First-principles data

1. NdPt<sub>2</sub>SiGe (I4mm), superlattice period 1 + 1: PBEsol+SOC density of states N(E) averaged over approximately E<sub>F</sub> ± 0.4 eV 1.712 states/eV per atom, maximum local spin moment 2.997 μB, largest absolute orbital contribution to an atom's magnetic moment 2.248 μB